First-principles data

ordered Ga₀.₈Al₀.₂P₀.₄As₀.₆ (I4̄m2, No. 119), (100) face, 7.9-Å-thick slab
functional: PET-OMat-S (machine-learned potential)
surface energy: 0.64 J/m2

eta2-AlCu, (100) face, 13.9-Å-thick slab
functional: PBE
mean distance to the nearest neighbour: 2.474 Å
distance between the film's outermost nuclei: 12.37 Å
shortest distance between two atoms: 2.423 Å

Al₃N₅ScY (Cm, No. 8)
functional: PET-OMat-S (machine-learned potential)
formation energy: -1.35 eV/atom

BCSc (P6₃/mmc, No. 194), (112̄0) face, 7.3-Å-thick slab
functional: LDA
density of states within about 0.2 eV of the Fermi level: 0.451 states/eV per atom